WSnO5 (Pmc21, orthorhombic), -0.8% biaxial strain parallel to (100); MACE-MPA-0 (machine-learned potential) (remark: doubtful: it relaxed to a cell whose proportions differ from the given one's by over 8%); mean atomic volume 19 Å3/atom